Computed values

1. Ga2Cu2Ni3 [#12]: r²SCAN Ga 4p electron count per atom (filled states) 2.6, normalized first moment of the occupied Ga 4p projected density of states about E_F -4.16 eV
2. MnTbSi [#129]: r²SCAN maximum atomic-sphere spin moment excluding 4f moments 3.60 μ_B
3. Na2CoP2O7 [P42/mnm]: r²SCAN+U energy offset ΔE to the next same-spin valence band 0.00 eV
4. Cu2Mg3Ca [#191]: r²SCAN spectral width of the indefinite-permittivity range 0.00 eV, mean interband ε″ (800–2500 nm) 42
5. Ca2Ni4ZnSb3 [P-4m2]: r²SCAN Ni 3d electron count per atom (filled states) 9.0, normalized first moment of the occupied Ni 3d projected density of states about E_F -1.82 eV, Zn 3d electron count per atom (filled states) 10, normalized first moment of the occupied Zn 3d projected density of states about E_F -7.50 eV, Sb 5s electron count per atom (filled states) 1.7, normalized first moment of the occupied Sb 5s projected density of states about E_F -10.20 eV
6. CaIr2Al4 [Pnma]: r²SCAN spectral width of the indefinite-permittivity range 0.00 eV, mean interband ε″ (800–2500 nm) 48
7. IrRhMoW [#47]: r²SCAN Fermi-level DOS including spin-orbit effects 0.44 per eV per atom
8. FeBi2YO6 [#146]: r²SCAN+U shifted to the HSE06 gap zero-frequency electronic refractive index 2.30, high-frequency relative permittivity 5.27, RI at 589 nm 2.39, long-wavelength birefringence 0.067, 589 nm birefringence 0.087, Abbe coefficient 18
9. InCa4Si [#15]: r²SCAN In 5s electron count per atom (filled states) 1.6, normalized first moment of the occupied In 5s projected density of states about E_F -5.07 eV, In 5p electron count per atom (filled states) 3.8, normalized first moment of the occupied In 5p projected density of states about E_F -0.86 eV, Si 3p electron count per atom (filled states) 4.0, normalized first moment of the occupied Si 3p projected density of states about E_F -1.67 eV
10. Ti6TaAl5 [Cmmm]: r²SCAN Ti 3d contribution to N(E_F) in states per eV per Ti atom 1.27, Ta 5d contribution to N(E_F) in states per eV per Ta atom 0.45, Al 3p contribution to N(E_F) in states per eV per Al atom 0.12
11. NiRh2Pt9 [P4/mmm]: r²SCAN computed energy gap including spin-orbit interaction 0.00 eV
12. Ga4Pd2NiLa [#166]: r²SCAN abs. cross section per particle volume (small sphere in water, 400–700 nm) 20 μm²/μm³, abs. cross section per particle volume (small sphere in water, 700–1350 nm) 6.8 μm²/μm³